Simulation summary

Crystal; Symmetry; Theory; Remark; Result
ScRhSn; P-62m; r2SCAN meta-GGA; -; "Im ε_inter at ħω = 0.5 eV 35; Im ε_inter at ħω = 0.75 eV 8.9; Im ε_inter at ħω = 1 eV 7.7; Im ε_inter at ħω = 1.25 eV 13; Im ε_inter at ħω = 1.5 eV 14; Im ε_inter at ħω = 2 eV 22"
Nb2CTeSe; P3m1; r²SCAN+rVV10; -; "Nb 4d orbital occupancy per atom 4.1; C 2p orbital occupancy per atom 3.2; barycentre of the filled part of the C 2p band referenced to the Fermi energy -4.44 eV; Te 5s orbital occupancy per atom 1.8; barycentre of the filled part of the Te 5s band referenced to the Fermi energy -11.50 eV; Te 5p orbital occupancy per atom 4.1"
SnZnTl2F6; No. 148; r2SCAN meta-GGA; -; "energy above the convex hull 71 meV atom⁻¹; energy of cohesion 3.64 eV atom⁻¹; ρ 7.03 g/cm3; spin-orbit-corrected formation energy per atom -2.179 eV atom⁻¹"
NaZn2(HPO4)(PO4); P-1; r2SCAN meta-GGA; -; "NN H–O separation 1.00 angstrom; NN P–O separation 1.52 angstrom; NN Zn–O separation 1.90 angstrom; NN Na–O separation 2.38 angstrom"
AlCsP2Se7; No. 5; r²SCAN+rVV10; -; "density-of-states mass of conduction electrons 0.90 mₑ; effective conduction band density of states (300 K) 2.1e+19 per cm³; splitting between the lowest and second-lowest conduction bands 0.51 eV; hole mass 1.4 mₑ; hole DOS mass m_dh 2.8 mₑ; effective density of states in the valence band at 300 K 1.2e+20 per cm³"
AlGa8; No. 2; r2SCAN meta-GGA; -; "Ga 4s orbital occupancy per atom 1.2; barycentre of the filled part of the Ga 4s band referenced to the Fermi energy -5.68 eV; Ga 4p orbital occupancy per atom 1.9; barycentre of the filled part of the Ga 4p band referenced to the Fermi energy -4.10 eV; Al 3p orbital occupancy per atom 1.9; barycentre of the filled part of the Al 3p band referenced to the Fermi energy -4.63 eV"
AgPd5Sc4; No. 123; r2SCAN meta-GGA; -; bulk elastic modulus 118 GPa
Cd6Si6O19H2; No. 2; r2SCAN meta-GGA; -; "principal component of the electric field gradient at the hydrogen site 4.27 ×10²¹ V/m²; EFG asymmetry parameter η at the H site 0.01; magnitude of the H quadrupole coupling constant 0.295 MHz; highest pure quadrupole resonance frequency of hydrogen 0.222 MHz"
Zn2CuAsO6; No. 15; r2SCAN meta-GGA; -; "G 55.2 GPa; modulus of elasticity 149 GPa; negative ratio of transverse to axial strain 0.35; ρ 5.81 g/cm3; bulk modulus 164 GPa; universal elastic anisotropy (A_U) 2.0"
Sr2AcPaAs4; P2/m; r²SCAN+rVV10; -; mean atomic volume 29.8 Å³ per atom
Ga5MnU; No. 123; r2SCAN meta-GGA; -; magnetization M 0.00 μ_B/atom
Pm6TeO12; No. 148; HSE06 hybrid DFT; 4f levels left out; calculated electronic band gap 4.37 eV
YAgKCl6; No. 5; HSE06 hybrid DFT; -; calculated electronic band gap 1.62 eV
Bi2Fe4O9; Pbam; r²SCAN+U; -; "B/G 1.96; longitudinal wave velocity 4.85 km s⁻¹; shear wave velocity 2.67 km s⁻¹; average acoustic velocity 2.98 km s⁻¹; θ_D 371 K; κ_min 0.99 W/m-K"
Ta4GeP; No. 124; r2SCAN meta-GGA; -; "L* 77; CIELAB a* 1; b* value 0.00; C* 1"
Sn3Sb; No. 123; r²SCAN+rVV10; -; formation energy per atom 0.05 eV atom⁻¹
CaMg30MnO32; P4/mmm; HSE06 hybrid DFT; -; calculated electronic band gap 3.78 eV
Zr6AlN; R-3; r2SCAN meta-GGA; -; "NN Zr–N separation 2.25 angstrom; NN Zr–Al separation 3.10 angstrom"
RaWP2O8; No. 12; r²SCAN+U; -; "energy above the convex hull 0.0 meV atom⁻¹; ρ 5.64 g/cm3"
SnZrSc6; No. 123; r2SCAN meta-GGA; -; "mean Bader atomic volume of scandium 17.3 Å3; mean Bader atomic volume of zirconium 43.1 Å3; mean Bader atomic volume of tin 41.9 Å3"
Cu2TlTe2; No. 139; r2SCAN meta-GGA; -; "Tl 6s orbital occupancy per atom 1.9; barycentre of the filled part of the Tl 6s band referenced to the Fermi energy -5.55 eV; Tl 6p orbital occupancy per atom 1.0; Cu 3d orbital occupancy per atom 9.8; barycentre of the filled part of the Cu 3d band referenced to the Fermi energy -2.71 eV; Te 5s orbital occupancy per atom 1.8"
Zn2AgMgBa2; No. 72; r2SCAN meta-GGA; metallic, and in good metals electrons carry most of the heat; "B/G 2.62; longitudinal wave velocity 2.71 km s⁻¹; shear wave velocity 1.36 km s⁻¹; average acoustic velocity 1.52 km s⁻¹; θ_D 146 K; κ_min 0.31 W/m-K"
C12H4N2S2; No. 2; r²SCAN+rVV10; -; valence-band separation E_v1 − E_v2 0.03 eV
Pt4MnCa2Si3; No. 115; r2SCAN meta-GGA; -; "principal component of the electric field gradient at the calcium site 1.16 ×10²¹ V/m²; EFG asymmetry parameter η at the Ca site 0.10; magnitude of the Ca quadrupole coupling constant 1.14 MHz; highest pure quadrupole resonance frequency of calcium 0.244 MHz; principal component of the electric field gradient at the manganese site 2.88 ×10²¹ V/m²; EFG asymmetry parameter η at the Mn site 0.00"